Simulation summary

Crystal  Symmetry  Case  Method  Remark  Result
Y2ScIrAl3Sn2  Amm2  -  r²SCAN+D3(BJ)  -  cell volume per atom 21 Å^3/atom
In$_{5}$AuSc  P4/mmm, no. 123  -  hybrid DFT (HSE06)  doubtful: it includes the strain energy of another functional's geometry  formation energy from the elements -0.2 eV atom⁻¹
GaInPSb  P222$_{1}$, no. 17  biaxially strained by +2% in the (001) plane  SG4  -  energy difference ΔE with respect to the unstrained lattice 5.252 meV per atom; average in-plane stress (σ$_{xx}$ + σ$_{yy}$)/2 (tensile > 0) 1.582 GPa
Zn$_{3}$Hg$_{4}$Te$_{7}$  R3m, no. 160  R3m-ordered, unlike-pair fraction 14%  hybrid DFT (HSE06)  doubtful: it includes the strain energy of another functional's geometry  total energy minus that of the R3m configuration in which 29% of pairs are unlike 0.312 meV per atom